Calculated properties

## Si in #227, In_Si at the (111) intrinsic stacking fault, 0 charge state, dopant plus its carrier as at high doping levels, with respect to its bulk site
PBEsol on rescaled r2SCAN geometries (VASP) results
remark: not checked against measurements
E_seg (hexagonal stacking, 0.4 Å from the fault midplane): -0.177 eV
E_seg (hexagonal stacking, 2.8 Å from the fault midplane): -0.120 eV

## Ge in #227, Cu occupying an interstitial site at a (111) extrinsic fault, charge q = +1, vs. its ground-state bulk site
r2SCAN (VASP) results
remark: not checked against measurements
site energy at 0.0 Å from the fault center with 6 Ge neighbors: -0.062 eV
site energy at 0.4 Å from the fault center with 4 Ge neighbors: 0.006 eV
site energy at 1.7 Å from the fault center with 6 Ge neighbors: -0.075 eV
site energy at 3.3 Å from the fault center with 6 Ge neighbors: -0.039 eV
site energy at 3.4 Å from the fault center with 6 Ge neighbors: 0.191 eV
site energy at 4.9 Å from the fault center with 6 Ge neighbors: -0.065 eV